Simulation summary

Formula & Space group & System & observed & Functional & ΔH_f [eV per atom] \\
\hline
Nb7PdKO19 & No. 7 & - & - & r2SCAN meta-GGA & -2.68 \\
MgAl3 & Pm-3m & - & - & r2SCAN meta-GGA & 0.01 \\
Ra3As2O8 & No. 147 & - & - & r2SCAN meta-GGA & -2.31 \\
LaCuTeS & P21/c & - & - & r²SCAN+rVV10 & -1.52 \\
SiBCP & P3m1 & - & - & r²SCAN+rVV10 & -0.27 \\
Mg2S2Br3 & No. 2 & - & - & r2SCAN meta-GGA & -1.27 \\
Pt4Si3As & No. 4 & - & - & DFT (PBEsol) & -0.59 \\
Pb2CaO2Br2 & No. 62 & - & - & r²SCAN+rVV10 & -1.78 \\
Ga7Cs2Te & No. 186 & - & - & r²SCAN+rVV10 & -0.39 \\
Nb8PdSi2Sb4 & I-42m & - & - & r2SCAN meta-GGA & -0.53 \\
GaSiCN & No. 26 & - & - & r2SCAN meta-GGA & -0.49 \\
WO3 & No. 168 & - & WO3 (monoclinic, P21/c): formation enthalpy -842.7 kJ/mol, or -2.184 eV/atom (298 K) & r2SCAN meta-GGA & -2.30 \\
Bi3SbS6 & No. 6 & - & - & r2SCAN meta-GGA & -0.37 \\
AlCuTe2 & No. 122 & - & - & r2SCAN meta-GGA & -0.43 \\
BPH & No. 8 & - & - & HSEsol & -0.31 \\
K3W5O15 & P4/mbm & - & - & r2SCAN meta-GGA & -2.37 \\
CuFe3BaAs3 & No. 49 & - & - & r2SCAN meta-GGA & -0.40 \\
YTi30C31 & R-3 & - & - & r2SCAN meta-GGA & -0.93 \\
Co2MgN2 & No. 164 & - & - & r2SCAN meta-GGA & -0.23 \\
TaGaSi & Fdd2 & - & - & r2SCAN meta-GGA & -0.31 \\
IrBi2 & Pa-3 & - & - & r2SCAN meta-GGA & 0.06 \\
CdLi2GeSeS3 & No. 31 & - & - & HSE06+D3 & -0.96 \\
NbC & No. 187 & spin polarisation off & NbC (Fm-3m): formation enthalpy -134.9 kJ/mol (298 K) & r2SCAN meta-GGA & -0.20 \\
Pb2SnGeTe4 & Pm & - & - & r²SCAN+rVV10 & -0.28 \\